Computed values

## NbNi2Sn (space group Fm-3m), In substituting for Sn, 1 in 8
DFT (PBEsol) results
density of electronic states g(E) within roughly 0.4 eV on either side of the Fermi level: 0.659 states/eV per atom

## Ti5Ge3 (space group Fmmm), neutral Ti vacancy (11-fold site), 32-atom cell
DFT (r2SCAN) results
density of electronic states g(E) within roughly 0.4 eV on either side of the Fermi level: 0.989 states/eV per atom

## Sr3Ag2Ga7 (space group C2/m), neutral Ag vacancy, 36-atom cell
TM results
density of electronic states g(E) within roughly 0.4 eV on either side of the Fermi level: 0.405 states/eV per atom

## ordered In₂.₅Ga₀.₅S₄ (space group I4̄, tetragonal), neutral S vacancy (next to 4 In), periodic cell with 28 atoms
DFT (PBEsol) results
density of electronic states g(E) within roughly 0.4 eV on either side of the Fermi level: 0.190 states/eV per atom

## ScIrAu2 (space group P4/mmm)
r2SCAN+SOC results
density of electronic states g(E) within roughly 0.4 eV on either side of the Fermi level: 0.183 states/eV per atom

## Pd₃CuO₆ (space group R3, rhombohedral), neutral Cu-on-Pd antisite defect (site 1 of 3), periodic cell with 40 atoms
DFT (r2SCAN) results
density of electronic states g(E) within roughly 0.4 eV on either side of the Fermi level: 0.549 states/eV per atom

## Au₂In₂BiSb (space group P4̄m2, tetragonal)
DFT (PBEsol) results
density of electronic states g(E) within roughly 0.4 eV on either side of the Fermi level: 0.358 states/eV per atom

## YZn2Al2 (space group I4/mmm)
OFR2 results
density of electronic states g(E) within roughly 0.4 eV on either side of the Fermi level: 0.277 states/eV per atom

## CoZnSb (space group F4̄3m, cubic)
LAK results
density of electronic states g(E) within roughly 0.4 eV on either side of the Fermi level: 0.723 states/eV per atom

## Pt₂AgGa (space group P4/mmm, tetragonal), Ge on the Ga site, substituted fraction x = 1/8
HISS results
density of electronic states g(E) within roughly 0.4 eV on either side of the Fermi level: 0.196 states/eV per atom

## ZrTiSe4 (space group C2/m), neutral Ti-on-Zr antisite, 36-atom cell
rVV10 results
density of electronic states g(E) within roughly 0.4 eV on either side of the Fermi level: 0.326 states/eV per atom

## Mg4RhCu3 (space group P4/mmm)
DFT (r2SCAN) results
density of electronic states g(E) within roughly 0.4 eV on either side of the Fermi level: 0.380 states/eV per atom

## MoP (space group P3m1, trigonal), Mg on the Mo site, substituted fraction x = 1/18
HSE12 results
density of electronic states g(E) within roughly 0.4 eV on either side of the Fermi level: 0.281 states/eV per atom

## TaS₂ (space group R3̄m, rhombohedral), In on the Ta site, 25% In doping
LDA+SOC results
density of electronic states g(E) within roughly 0.4 eV on either side of the Fermi level: 0.387 states/eV per atom

## Mg₄Ag₂Cu (space group R3̄m, rhombohedral)
r2SCAN-L results
density of electronic states g(E) within roughly 0.4 eV on either side of the Fermi level: 0.332 states/eV per atom

## Pt₄Pd₅In₄ (space group P1̄, triclinic), Ga on the In site, substituted fraction x = 1/8
r2SCAN+SOC results
density of electronic states g(E) within roughly 0.4 eV on either side of the Fermi level: 0.415 states/eV per atom

## PtAl₄Si (space group R3̄m, rhombohedral), neutral Al-on-Si antisite defect, periodic cell with 24 atoms
r2SCAN+SOC results
remark: doubtful
density of electronic states g(E) within roughly 0.4 eV on either side of the Fermi level: 0.310 states/eV per atom

## TaNb2C3 (space group C2/m)
HSEsol results
density of electronic states g(E) within roughly 0.4 eV on either side of the Fermi level: 0.279 states/eV per atom

## ScPtGa (space group P6̄2m, hexagonal)
DFT (r2SCAN) results
density of electronic states g(E) within roughly 0.4 eV on either side of the Fermi level: 0.545 states/eV per atom

## YSi2 (space group P6/mmm)
rVV10 results
density of electronic states g(E) within roughly 0.4 eV on either side of the Fermi level: 0.530 states/eV per atom

## Nb₂MoAlC₂ (space group P3m1, trigonal), neutral Mo-on-Al antisite defect (next to 6 Al, 3 Mo and 3 Nb), periodic cell with 48 atoms
vdW-DF2 results
density of electronic states g(E) within roughly 0.4 eV on either side of the Fermi level: 0.453 states/eV per atom

## ScRu₂Ge₂ (space group I4/mmm, tetragonal)
HSE03 results
density of electronic states g(E) within roughly 0.4 eV on either side of the Fermi level: 0.409 states/eV per atom

## Ra₂IrNiO₆ (space group Fm3̄m, cubic)
DFT (PBEsol) results
remark: doubtful: the moment doesn't fit the electron count, so bands are partly filled on this k-mesh
density of electronic states g(E) within roughly 0.4 eV on either side of the Fermi level: 0.496 states/eV per atom
DOS spin polarization near E_F: -1.64 %
highest spin moment of any atom: 1.617 Bohr magnetons

## W₃Rh₅ (space group Amm2, orthorhombic), neutral W vacancy (site 3 of 3), periodic cell with 32 atoms
hybrid DFT (HSE06) results
density of electronic states g(E) within roughly 0.4 eV on either side of the Fermi level: 0.569 states/eV per atom

## NbWAlC (space group P3̄m1, trigonal), Hg on the Al site, substituted fraction x = 1/8
hybrid DFT (HSE06) results
density of electronic states g(E) within roughly 0.4 eV on either side of the Fermi level: 0.319 states/eV per atom

## ZrTiSe₂Te₂ (space group P3m1, trigonal), S on the Te site (next to 3 Ti), substituted fraction x = 1/8
r2SCAN-L results
density of electronic states g(E) within roughly 0.4 eV on either side of the Fermi level: 0.390 states/eV per atom

## Sc₂AgGa₂ (space group P4/mbm, tetragonal), neutral Ga vacancy, periodic cell with 30 atoms
MS0 results
density of electronic states g(E) within roughly 0.4 eV on either side of the Fermi level: 0.613 states/eV per atom

## Pd5Ag2Bi (space group C2/m), neutral Pd-on-Bi antisite, 32-atom cell
SCAN results
density of electronic states g(E) within roughly 0.4 eV on either side of the Fermi level: 0.674 states/eV per atom

## In3Al5P6Sb2 (space group Cm), neutral P vacancy (site 1 of 6), 48-atom cell
r2SCAN+D4+SOC results
density of electronic states g(E) within roughly 0.4 eV on either side of the Fermi level: 0.086 states/eV per atom

## SrZn5 (space group P6/mmm)
HISS results
density of electronic states g(E) within roughly 0.4 eV on either side of the Fermi level: 0.315 states/eV per atom

## Sr₂CoPtN (space group P4/mmm, tetragonal), neutral Sr vacancy, periodic cell with 30 atoms
DFT (r2SCAN) results
density of electronic states g(E) within roughly 0.4 eV on either side of the Fermi level: 0.505 states/eV per atom

## Ta₃Ni (space group Pm3̄n, cubic), neutral N in an interstitial position, periodic cell with 32 atoms
WC results
density of electronic states g(E) within roughly 0.4 eV on either side of the Fermi level: 0.904 states/eV per atom